At the r²SCAN level, AlGa3O8Zn2 (#166) ((0001) in-plane biaxial strain of +3%, no out-of-plane cell relaxation) shows a static dielectric constant of 11.9.